alpha-Al2O3 (R-3c, #167), chlorine on the oxygen site paired with a vacancy on the aluminum sublattice, charge state -2 / r2SCAN / avg. Bader charge (2 Al sites, 2.9 Å from defect center) 2.51 e / Bader partial charge q on one oxygen atom lying 3.0 Å from the defect center -1.67 e / avg. Bader charge (2 O sites, 3.1 Å from defect center) -1.67 e / Bader partial charge q on one aluminum atom lying 3.3 Å from the defect center 2.51 e